Calculated properties

surface reaction SiClI$_{3}$(ads) → SiI$_{3}$(ads) + Cl(ads) on C49-TiSi$_{2}$(021) with Si termination (lattice parameters a < c < b) | harmonic transition-state theory on optB88-vdW//rev-vdW-DF2 (remark: the same calculation in rev-vdW-DF2 missed its lab check on barriers; the surface itself rearranges; an adsorbate has partly split; the path may rise further; only an estimate, as no saddle converged; further bonds break past the saddle) | log10 of the backward rate constant in site⁻¹ s⁻¹ at 300 °C and unit coverages: -2.0
a-InGaZnO (In:Ga:Zn = 2:1:1), Zn atom (bonded to 4 O; 3.66 Å from the defect) at an O vacancy holding two H (charge +2; as one H on metal and a hydroxyl; the missing O was bonded to 1 In, 1 Ga and 2 Zn; nearest metals In at 1.8 Å, Zn at 2.0 Å, Zn at 2.2 Å, Ga at 2.4 Å and Zn at 3.6 Å) | r2SCAN (remark: such values missed their lab check; a learned potential made the glass; the sign means little, as η is near 1) | QCC C_Q for Zn-67: 15.0 MHz | η (EFG): 0.94
hydrolysis in liquid water of the Si–O linkage of a Si(OSiH$_{3}$)$_{2}$(CH$_{3}$)-OSiH$_{3}$ cluster representing a low-dielectric-constant organosilicate, pure water, 3 explicit water molecules added, via the associative pathway | LC-ωPBE-D3(BJ)/SMD//B3LYP-D4 (remark: this method missed its lab check) | ΔG‡ at 25 °C (maximum rise in G from the reactants or any prior minimum): 112.1 kJ/mol | common logarithm of the transition-state theory (TST) rate per bond per second in pure water at 25 °C: -6.8
second intermediate state on the reaction path for Ga–P bond rupture by HF in water-solvated Ga(OH)$_{2}$(H$_{2}$O)-PH$_{2}$ (cluster model for GaP), 3 further explicit waters, etchant at 1 mol/L, a path on which the metal first binds the new group; at this point: with the bond whole and a new group other than water on the metal | B3LYP-D4/C-PCM | internuclear distance of the scissile Ga–P bond to the leaving group: 2.688 Å | gallium–fluorine distance in the new bond: 1.864 Å | ∠(new bond, bond to LG): 81 deg
substitutional N at the O site in low-density amorphous InGaZnO$_{4}$ (ρ = 5.24 g/cm³), in place of an O atom that was bonded to two Zn (1.99, 2.00 Å) and two In (2.05, 2.16 Å) | HSE06 (remark: a learned potential made the glass; not checked against measurements, and a related check on crystals missed; one site in one model) | reaction energy for filling the oxygen vacancy with ½N$_{2}$ (charge state 0 → -1, Fermi level at the CBM, negative if favorable): 0.57 eV | reaction energy for filling the oxygen vacancy with ½N$_{2}$ (charge state +2 → -1, Fermi level at the CBM, negative if favorable): 0.12 eV
amorphous In-Ga oxide (In:Ga = 3:1), In atom (bonded to 4 O at 2.02 to 2.09 Å), defect-free, quenched sample 1 | r2SCAN (remark: such values missed their lab check, which had only other elements; a learned potential made the glass) | C_Q (e²qQ/h) of ¹¹⁵In: -291 MHz | η (EFG): 0.34
monoclinic ZrO$_{2}$, titanium substitutional on zirconium (TiZr), charge -2, spin 1, about C1 symmetry, nucleus: Zr with 7 O at 1.98 to 2.32 Å, 3.93 Å from the atom with the most spin | DD-PBE0 on HSE06 geometries (remark: hardly checked against measurements for such a metal; the isotropic part lacks core polarization) | ⁹¹Zr anisotropic hyperfine coupling constant b (A∥ = a + 2b): 0.40 MHz
amorphous In-Ga oxide (In:Ga = 1:2), O atom (bonded to 2 In and 1 Ga; to 2 In and 2 Ga without the defect; 3.16 Å from the defect) at an O vacancy (charge 0; the missing O was bonded to 4 Ga; nearest metals Ga at 1.8 Å, Ga at 2.1 Å, Ga at 2.3 Å, Ga at 2.3 Å and Ga at 3.2 Å) | r2SCAN (remark: such values missed their lab check; a learned potential made the glass) | C_Q(¹⁷O): -1.94 MHz | η (EFG): 0.52
HMe-amd adsorbed on Ir(111), HMe-amd: N,N'-dimethylacetamidine | RPBE//rev-vdW-DF2 (remark: the same calculation in rev-vdW-DF2 missed its lab check) | E$_{ad}$ (negative = bound): -0.35 eV | formation energy referenced to gas-phase CH$_{4}$, NH$_{3}$ and H$_{2}$: 4.97 eV
Si$_{2}$Cl$_{6}$/Si(100) adsorption system, bare p(2×2) substrate with buckled dimers, coverage 0.85 per nm², reacted: split into Si2Cl5 (on Si) and Cl (on Si), 1 Si-Cl bond opened | HSE06-D3//r²SCAN+rVV10 (remark: the same calculation in r2SCAN+rVV10 missed its lab check; other products may be lower) | reactive adsorption energy E$_{ads}$ vs. gas-phase adsorbate (more negative = stronger binding): -3.11 eV
H-covered diamond(001)-2×1, neutral P atom on C's site, 1.01 nm² cell | RPBE//r²SCAN+rVV10 (remark: r2SCAN+rVV10 missed its lab check; a carrier lies partly on the slab's underside; its electronic state is in doubt) | E$_{seg}$(9→2), negative = favourable: -2.12 eV | energy change on moving the atom from the ninth to the third layer, between dimer rows: -1.47 eV | third-layer segregation energy under a dimer row, referenced to the ninth layer, negative if favourable: 0.20 eV | fourth-layer segregation energy between the dimer rows, referenced to the ninth layer, negative if favourable: -0.82 eV | segregation energy from layer 9 to layer 4 (beneath a dimer row), negative if favorable: 0.42 eV | energy of the atom in the sixth layer relative to the ninth layer: -0.04 eV
amorphous Ga-Zn-O with Ga:Zn = 1:1, O atom (neighbours Ga at 1.80 Å (which has 4 O), Zn at 1.88 Å (4 O), Zn at 2.03 Å (4 O)), melt-quench model no. 2, without defects | r²SCAN ΔSCF (remark: not checked against measurements; a learned potential made the glass) | O 1s XPS binding energy shift vs. the mean over O atoms in the defect-free film: -0.23 eV
Si$_{0.5}$Ge$_{0.5}$(100)-(2×1), with one H on each dimer atom, etch step (*Si)2GeH2 + H(g) → (*Si)GeH3 + *Si• (H• breaking the Ge-Si back bond, from the Ge side; once the site has reacted with 1 H2), initial first coordination shell of one Ge: H at 1.53, 1.54 Å and Si at 2.39, 2.40 Å, in-plane cell area 1.22 nm² | r²SCAN+rVV10 (remark: not checked against measurements; one random arrangement of the alloy) | energy change from the separated reactants to the product: -0.95 eV
uncovered (0001) face of ruthenium, C atom (in C10H24N3W; bonded to 3 H and C; one of 6 alike) of reacted W(NtBu)2(NMe2)2 (split into C10H24N3W (on Ru) and C2H6N (on Ru)), coverage 0.63 × 10¹⁴ cm⁻² | r²SCAN ΔSCF on r²SCAN+rVV10 geometries (remark: its lab check passed, but had no case like this; other products may be lower; a charge-transfer final state, so the main line may lie higher) | C 1s core-level binding energy relative to E$_{F}$ (calibrated against one experimental peak): 285.06 eV
single Ge dopant replacing a host atom 5.4 Å under the Cu(100) surface | r²SCAN+rVV10 on rescaled rev-vdW-DF2 geometries (remark: the same calculation in rev-vdW-DF2 missed its lab check on pure metals) | E$_{f}$(Ge_Cu) with respect to solid Ge and Cu: -0.03 eV
gas-phase EI fragmentation pathway C$_{2}$F$_{5}$CH$_{2}$OH + e⁻ → CF$_{3}$CF$_{2}$CH$_{2}$O + H⁺ + 2e⁻, parent molecule: 2,2,3,3,3-pentafluoro-1-propanol | PBE0-D3(BJ)//ωB97X-D3(BJ) | thermodynamic threshold (T = 0 K): 17.95 eV
SiC [No. 216], slip by 1/2[1$\bar{1}$0] on the (111) plane, shuffle-type slip, 2×10²⁰ h⁺/cm³ of free carriers | r2SCAN (remark: not checked against measurements) | unstable stacking-fault energy, also relaxed sideways: 3790 mJ/m² | u$_{max}$/u$_{slip}$ on the γ-line, relaxed both normal to the plane and sideways: 0.5
neutral He atom interacting with a neutral Lu atom in vacuum, energies in the center-of-mass system, collision at zero impact parameter, lowest state found | scalar-relativistic ωB97M-V (remark: not checked against measurements) | closest-approach distance at 1000 eV: 0.2939 Å | closest-approach distance at 3000 eV: 0.1811 Å
w-AlN, magnesium substitutional on aluminum (MgAl), charge state -1, free-carrier scattering neglected, defect concentration 1 × 10²⁰ cm⁻³ | PBEsol (partly with r²SCAN force constants) + T-matrix and Boltzmann transport (remark: the same calculation in r2SCAN missed its lab check on dopants that give free carriers; the defect's scattering is probably a little low) | mean phonon-defect scattering rate τ⁻¹ at a frequency of 2 THz: 0.092 ns⁻¹ | mean phonon-defect scattering rate τ⁻¹ at a frequency of 3 THz: 0.49 ns⁻¹ | mean phonon-defect scattering rate τ⁻¹ at a frequency of 4 THz: 1.7 ns⁻¹ | mean phonon-defect scattering rate τ⁻¹ at a frequency of 6 THz: 23 ns⁻¹ | mean phonon-defect scattering rate τ⁻¹ at a frequency of 8 THz: 33 ns⁻¹ | mean phonon-defect scattering rate τ⁻¹ at a frequency of 12 THz: 23 ns⁻¹
Pca2₁ ZrO$_{2}$ with 6.25% Sm on cation sites, compensated by vacancies on 1.56% of O sites, zero stress, single Zr$_{30}$Sm$_{2}$O$_{63}$ SQS, single domain, axis 1 ∥ long axis, axis 3 ∥ P (fluorite reference) | HSE06 (remark: not checked against measurements) | stiffness tensor element c$_{11}$: 326 GPa | stiffness tensor element c$_{22}$: 380 GPa | stiffness tensor element c$_{33}$: 378 GPa | stiffness tensor element c$_{23}$: 125 GPa | stiffness tensor element c$_{13}$: 99 GPa | stiffness tensor element c$_{12}$: 128 GPa
the reaction 1/2 [RhCl(CO)2]2(g) + O2(g) → Rh(s) + 2 CO2(g) + 1/2 Cl2(g) | optB88-vdW//rev-vdW-DF2 (remark: this method missed its lab check, putting depositions too far uphill) | electronic energy change of the reaction, ΔE: -3.83 eV | Gibbs free energy of reaction at 200 °C and 1 bar partial pressure of each gas: -4.24 eV | Gibbs free energy of reaction at 300 °C and 1 bar partial pressure of each gas: -4.33 eV | Gibbs free energy of reaction at 400 °C and 1 bar partial pressure of each gas: -4.42 eV
CH$_{2}$C(CH$_{2}$)NH* on Si-terminated CoSi$_{2}$(111) | r²SCAN+rVV10//rev-vdW-DF2 (remark: the same calculation in rev-vdW-DF2 missed its lab check) | formation energy referenced to gas-phase CH$_{4}$, NH$_{3}$ and H$_{2}$: 2.72 eV
amorphous HfO$_{2}$ surface bearing 6.7 OH groups per nm², inhibitor layer of tris(dimethylamino)(methyl)silane (bound by SiMe(NMe2)3 + H* → SiC5H15N2* + C2H7N), slab cell with a surface area of 1.19 nm² | rev-vdW-DF2//r²SCAN+rVV10 (remark: r2SCAN+rVV10 missed its lab check on layers' densities and losses; one patch of a glass that a learned potential made; this layer may not form) | saturation coverage θ$_{sat}$ (filled until no sites remain or further molecules gain over 0.5 eV less than the first): 1.7 molecules per nm²
α-cristobalite SiO2(101) with 4.9 single silanols per nm², C atom (in C10H24N3W; bonded to 3 H and C; one of 6 alike) of the adsorbed product of the step O-H* + W(NtBu)2(NMe2)2 → O-W(NtBu)2(NMe2)* + HNMe2, coverage 0.61 per nm² | PBEsol ΔSCF on r²SCAN+rVV10 geometries (remark: not checked against measurements; the product may have lower forms) | core-level C 1s binding-energy shift (relative to C bonded to 3 H and C in gaseous W(NtBu)2(NMe2)2): -0.05 eV